Computed values

| Compound | Space group | Functional | Shear modulus G [GPa] | Tensile modulus [GPa] | Poisson's ratio | Density [g/cm^3] | Bulk modulus B [GPa] | Universal anisotropy factor A_U |
|---|---|---|---|---|---|---|---|---|
| Sc4CPSe2 | #10 | r2SCAN meta-GGA | 75.0 | 182 | 0.21 | 4.39 | 106 | 0.12 |
| LaAu2Zn2 | #139 | r2SCAN meta-GGA | 17.4 | 49.0 | 0.41 | 10.6 | 92.7 | 1.0 |
| La2SiO5 | #14 | r2SCAN meta-GGA | 44.9 | 117 | 0.31 | 5.46 | 85.4 | 2.6 |
| HfCoAl2 | #63 | r2SCAN meta-GGA | 83.2 | 210 | 0.26 | 7.93 | 148 | 0.78 |
| Pd6CuBi | #123 | r2SCAN meta-GGA | 33.9 | 94.9 | 0.40 | 12.1 | 157 | 2.0 |
| Sr4MoO6 | C2/c | r2SCAN+U | 49.0 | 127 | 0.29 | 5.39 | 101 | 0.58 |
| Y8GeAs4S3 | #166 | r2SCAN meta-GGA | 58.2 | 142 | 0.22 | 5.20 | 84.0 | 0.47 |
| BaNiAl9 | #194 | r2SCAN meta-GGA | 46.1 | 115 | 0.24 | 3.59 | 72.7 | 0.31 |